Calculated properties

At the HSE06 level, the (001) facet of CsAuSe3 (C2/c) (thickness t = 10.6 Å) shows a theoretical VBM–CBM gap of 2.42 eV.

At the HISS level, the (10-10) facet of Fe7GaAl4 (P-3m1) (thickness t = 7.0 Å) shows a theoretical VBM–CBM gap of 0.00 eV.